Relaxed structures from a DFT study of Zn on Al's site next to a vacancy of N in AlN (P63mc)

They can include metastable forms, forms that only their symmetry keeps from distorting, and reference structures, such as a clean host or a free molecule. Many lattices were held, and may come from another functional. Learned potentials proposed many of the starting structures, and made any amorphous part.

A supercell with the defect (79 Al, 79 N and 1 Zn atoms, charge +2), relaxed in r2SCAN:
159
Lattice="-12.4285 0 0 6.2142 -5.3817 9.9579 -1.5536 13.4542 0" pbc="T T T"
Al -9.314 1.806 0.017
Al -6.222 1.786 0.003
Al -10.864 4.485 0.013
Al -7.782 4.478 0.018
Al -12.422 7.172 0.01
Al -6.236 7.173 0.008
Al -9.312 12.553 0.002
Al -3.116 12.585 0.01
Al -3.121 6.789 0.13
Zn -4.916 10.023 0.107
Al -1.23 10.074 0.131
N -10.881 -0.907 1.89
N -7.766 -0.907 1.898
N -4.652 -0.9 1.897
N -1.551 -0.893 1.903
N -9.321 1.799 1.938
N -6.21 1.791 1.901
N -3.107 1.799 1.896
N -0.003 1.794 1.895
N -10.869 4.484 1.933
N -7.776 4.479 1.94
N -4.658 4.496 1.89
N -1.558 4.496 1.885
N -9.321 7.183 1.893
N -6.21 7.176 1.902
N -3.104 7.176 1.903
N -0.006 7.181 1.897
N -10.882 9.864 1.891
N -7.76 9.861 1.894
N -1.553 9.865 1.904
N -4.642 9.858 2.023
Al -10.888 0.89 2.479
Al -7.753 0.883 2.479
Al -4.655 0.892 2.49
Al -1.56 0.902 2.49
Al -9.323 3.586 2.526
Al -6.205 3.578 2.481
Al -3.109 3.585 2.488
Al -0.011 3.581 2.476
Al -10.869 6.294 2.477
Al -7.77 6.294 2.479
Al -4.692 6.274 2.525
Al -1.527 6.27 2.521
Al -9.313 8.976 2.49
Al -6.217 8.964 2.518
Al -3.11 8.972 2.522
Al 0.023 8.956 2.524
Al -10.872 11.66 2.493
Al -7.757 11.656 2.488
Al -4.655 11.672 2.52
Al -1.567 11.692 2.525
N -9.323 -1.792 4.39
N -6.206 -1.797 4.389
N -3.104 -1.784 4.411
N -0.007 -1.799 4.402
N -7.75 0.88 4.38
N -4.657 0.895 4.39
N -1.558 0.895 4.386
N 1.534 0.876 4.375
N -6.191 3.583 4.379
N -3.109 3.586 4.383
N -0.027 3.582 4.367
N -7.76 6.305 4.376
N -4.658 6.282 4.404
N -1.555 6.281 4.395
N 1.545 6.311 4.369
N -9.322 8.981 4.384
N -6.216 8.972 4.411
N -3.092 8.96 4.405
N -0.002 8.981 4.398
N -9.326 3.59 4.541
Al -9.324 1.698 4.914
Al -7.689 4.535 4.915
Al 1.463 4.54 4.916
Al -7.756 -0.916 4.976
Al -4.658 -0.896 4.988
Al -1.56 -0.891 4.997
Al 1.547 -0.915 4.987
Al -6.202 1.786 4.972
Al -3.107 1.79 4.98
Al -0.014 1.787 4.969
Al -4.645 4.484 4.984
Al -1.571 4.484 4.98
Al -9.321 7.195 4.968
Al -6.208 7.193 4.994
Al -3.104 7.177 5.005
Al -0.009 7.193 4.99
Al -7.766 9.87 4.987
Al -4.655 9.872 4.981
Al -1.556 9.866 5.005
Al 1.558 9.871 4.988
N 3.102 1.769 6.848
Al 3.092 3.595 6.761
N -7.751 4.501 6.849
N 1.518 4.508 6.835
N -6.213 -3.585 6.885
N -3.102 -3.585 6.883
N -0.003 -3.587 6.894
N 3.108 -3.587 6.883
N -7.767 -0.897 6.881
N -4.66 -0.894 6.888
N -1.554 -0.895 6.89
N 1.55 -0.901 6.885
N -6.218 1.797 6.879
N -3.108 1.792 6.882
N -0.001 1.788 6.862
N -4.664 4.484 6.881
N -1.56 4.488 6.867
N -9.316 7.181 6.86
N -6.213 7.177 6.89
N -3.108 7.175 6.894
N -0.007 7.183 6.873
Al -7.763 0.893 7.441
Al 1.536 0.893 7.444
Al -6.212 3.585 7.444
Al -7.775 6.296 7.446
Al -6.207 -1.794 7.466
Al -3.107 -1.793 7.475
Al -0.011 -1.797 7.474
Al 3.106 -1.797 7.463
Al -4.657 0.894 7.471
Al -1.556 0.894 7.475
Al -3.104 3.585 7.459
Al -0.015 3.579 7.456
Al -4.659 6.279 7.469
Al -1.551 6.278 7.471
Al 1.554 6.301 7.458
Al -6.209 8.981 7.465
Al -3.111 8.971 7.481
Al -0.001 8.973 7.474
Al 3.109 8.974 7.469
N -0.08 3.52 9.315
N 1.57 6.394 9.316
N -4.65 -4.463 9.371
N -1.562 -4.488 9.384
N 1.547 -4.463 9.369
N 4.673 -4.466 9.368
N -6.197 -1.79 9.371
N -3.11 -1.793 9.383
N -0.023 -1.802 9.377
N 3.106 -1.784 9.368
N -4.669 0.899 9.378
N -1.559 0.878 9.38
N 1.534 0.878 9.352
N 4.665 0.896 9.352
N -6.216 3.586 9.354
N -3.113 3.578 9.357
N -7.762 6.308 9.354
N -4.665 6.274 9.373
N -1.547 6.274 9.37
Al 4.685 -0.944 9.95
Al -6.209 -3.583 9.955
Al 3.109 -3.59 9.956
Al 1.522 -0.95 9.953
Al -3.104 1.789 9.953
Al -4.611 4.487 9.956
Al -1.566 4.475 9.95
Al -6.181 7.228 9.953
Al -0.003 7.204 9.953
